First-principles data

SiSeS [Ima2] by r2SCAN+rVV10 => electron effective mass m* 0.88 m₀
La3Rh4In4 [Immm] by r²SCAN (remark: elastically unstable) => elastic constant C44 -1.0 GPa, elastic constant C55 3.5 GPa, elastic constant C66 53.5 GPa
CuPdF4 [Pc] by r2SCAN shifted to the HSE06 gap => static index of refraction (electronic only) 1.75, electronic contribution to the dielectric constant 3.08, optical constant n at 589 nm 1.81, long-wavelength refractive-index anisotropy 0.066, birefringence at 589 nm 0.073, Abbe number 19
RbAtBr4 [C2/c] by HSE => computed minimum direct band gap 2.81 eV, computed band gap including spin-orbit coupling 2.58 eV, computed minimum direct band gap with spin-orbit coupling 2.65 eV